DFT results

Q: What does r2SCAN+rVV10 give for Fr4BrCl3 in Cmmm, no. 65?
A: The effective hole mass parallel to a is 2.6 m_0, the hole eff. mass (c direction) is 2.6 m_0 and the b-axis hole mass mh,b is 2.9 m_0.

Task: estimate the r²SCAN result for lead zinc plutonium oxide (Pb2ZnPuO8) in C2/m, no. 12.
Answer: average volume per atom 14.0 Å³/atom

Task: estimate the r²SCAN result for Ti4GeN2S in P-6m2, no. 187.
Answer: principal EFG component Vzz at the Ge site -19.3 ×10²¹ V/m², Ge-site field-gradient asymmetry parameter 0.00, magnitude of the Ge quadrupole coupling constant 91.4 MHz, highest nuclear quadrupole resonance frequency of germanium 15.2 MHz, principal EFG component Vzz at the N site 0.00 ×10²¹ V/m² and principal EFG component Vzz at the S site 3.27 ×10²¹ V/m²

Task: estimate the r²SCAN result for OsSbTe in P2_1/c, no. 14.
Answer: 5s orbital population per Te atom (occupied states) 1.7, band center ε_5s − E_VBM of occupied Te states -12.08 eV, 5p orbital population per Te atom (occupied states) 4.0 and band center ε_5p − E_VBM of occupied Te states -4.00 eV

Task: estimate the r²SCAN result for strontium nickel silicide (Sr3Ni3Si7) in Amm2, no. 38.
Answer: optical reflectivity R at 450 nm 44 %, optical reflectivity R at 550 nm 43 %, optical reflectivity R at 633 nm 47 % and optical reflectivity R at 650 nm 48 %

Q: What does r2SCAN+rVV10 give for rubidium silver actinium bromide (Rb2AgAcBr6) in P2_1/c, no. 14?
A: The principal EFG component Vzz at the Rb site is -1.49 ×10²¹ V/m², the Rb-site field-gradient asymmetry parameter is 0.07, the magnitude of the Rb quadrupole coupling constant is 4.81 MHz, the highest nuclear quadrupole resonance frequency of rubidium is 2.41 MHz, the principal EFG component Vzz at the Ag site is 1.53 ×10²¹ V/m² and the Ag-site field-gradient asymmetry parameter is 0.94.

Task: estimate the r²SCAN result for ScIr2 intermetallic in P6_3/mmc, no. 194.
Answer: average volume of scandium atoms by Bader partitioning 10.6 Å^3 and average volume of iridium atoms by Bader partitioning 19.5 Å^3

Task: estimate the r²SCAN result for Ta12Sn3Bi intermetallic in Pmmm, no. 47.
Answer: volume-normalized absorption cross section of a small nanosphere in water (400–700 nm) 11 μm²/μm³ and volume-normalized absorption cross section of a small nanosphere in water (700–1350 nm) 4.2 μm²/μm³